* Sr₂TeCl₂ [R3̄m, No. 166]: vdW-DF-cx minimum optical phonon frequency ω_min at the Γ point (imaginary modes negative) 72.68 cm-1
* calcium zinc bismuth antimonide (CaZnBiSb) [I4/mmm, No. 139]: PET-OMat-S (machine-learned potential) minimum optical phonon frequency ω_min at the Γ point (imaginary modes negative) 15.28 cm-1
* Pd-Mn compound Pd₄Mn₅ [Immm, No. 71]: r2SCAN (remark: not the ground state; doubtful: it relaxed to a cell whose proportions differ from the given one's by over 8%) minimum optical phonon frequency ω_min at the Γ point (imaginary modes negative) 26.95 cm-1
* Ti-Ru-Pt compound TiRu₂Pt [P4/mmm, No. 123]: PET-OMat-S (machine-learned potential) minimum optical phonon frequency ω_min at the Γ point (imaginary modes negative) 108.5 cm-1
* tantalum iridium oxide (Ta₂IrO₆) [P3̄m1, No. 164]: HSE06 minimum optical phonon frequency ω_min at the Γ point (imaginary modes negative) 79.65 cm-1
* NbTa2VC3 [R3m]: PET-OMat-S (machine-learned potential) minimum optical phonon frequency ω_min at the Γ point (imaginary modes negative) 72.65 cm-1
* Rb2FeSe2O6 [R-3m]: PBEsol minimum optical phonon frequency ω_min at the Γ point (imaginary modes negative) 68.33 cm-1
* indium bromide (InBr) [Cmcm, No. 63]: PET-OMAD-S+D3(BJ) (machine-learned potential) minimum optical phonon frequency ω_min at the Γ point (imaginary modes negative) 25.21 cm-1
* PdScNS [P4/mmm, No. 123]: PET-OMat-S (machine-learned potential) minimum optical phonon frequency ω_min at the Γ point (imaginary modes negative) -103.1 cm-1
* Ag-Cu compound AgCu₅ [P2/m, No. 10]: PBEsol minimum optical phonon frequency ω_min at the Γ point (imaginary modes negative) 73.77 cm-1
* Sr₃Sb₂O₈ [R3̄m, No. 166]: PBEsol minimum optical phonon frequency ω_min at the Γ point (imaginary modes negative) -113.1 cm-1, average high-frequency dielectric constant 3.735, long-wavelength index of refraction (isotropic average) 1.933, optical anisotropy Δn (n_e − n_o) 0.015
* AlZnAsSe [R3m, No. 160]: PBEsol minimum optical phonon frequency ω_min at the Γ point (imaginary modes negative) 60.62 cm-1
* Hf-Ru-In compound HfRuIn₅ [P4/mmm, No. 123]: PBEsol minimum optical phonon frequency ω_min at the Γ point (imaginary modes negative) 78.76 cm-1
* orthorhombic AlKO₂, -1.6% biaxial strain in the (001) plane: r2SCAN minimum optical phonon frequency ω_min at the Γ point (imaginary modes negative) 37.75 cm-1, average high-frequency dielectric constant 2.603, long-wavelength index of refraction (isotropic average) 1.613 [measured: unstrained AlKO2 (Pbca): refractive index 1.603 (at 589 nm)]
* CoRh [P4/nmm]: MACE-MPA-0 (machine-learned potential) minimum optical phonon frequency ω_min at the Γ point (imaginary modes negative) 126.8 cm-1
* Ag3PSe4 [P-43m]: MACE-MPA-0 (machine-learned potential) minimum optical phonon frequency ω_min at the Γ point (imaginary modes negative) 11.62 cm-1
* Ni-Ag compound Ni₇Ag₄ [C2/m, No. 12]: SevenNet-l3i5 (machine-learned potential) minimum optical phonon frequency ω_min at the Γ point (imaginary modes negative) 49.52 cm-1
* SnCs₂ClBr₅ [I4mm, No. 107]: PET-OMat-S (machine-learned potential) minimum optical phonon frequency ω_min at the Γ point (imaginary modes negative) 18.35 cm-1
* chromium iron zinc nitride (CrFe₂ZnN) [P4/mmm, No. 123]: SevenNet-0 (machine-learned potential) minimum optical phonon frequency ω_min at the Γ point (imaginary modes negative) -108.3 cm-1
* ordered Hf₀.₇₅Zr₀.₂₅O₂ [R3̄m, No. 166]: MACE-MPA-0+D3(BJ) (machine-learned potential) minimum optical phonon frequency ω_min at the Γ point (imaginary modes negative) 78.03 cm-1
* Ti-W-Ga compound TiW₂Ga₃ [Cmmm, No. 65]: PBEsol minimum optical phonon frequency ω_min at the Γ point (imaginary modes negative) -28.63 cm-1
* HfW3N2 [P4mm]: PET-OMat-S (machine-learned potential) minimum optical phonon frequency ω_min at the Γ point (imaginary modes negative) 99.86 cm-1
* Co-Fe-Pt-Ni compound Co₂Fe₂PtNi₃ [I4mm, No. 107]: PBEsol minimum optical phonon frequency ω_min at the Γ point (imaginary modes negative) 119.5 cm-1
* ZrCa₂S₂Se₂ [I4/mmm, No. 139]: PET-OMat-S (machine-learned potential) minimum optical phonon frequency ω_min at the Γ point (imaginary modes negative) -72.45 cm-1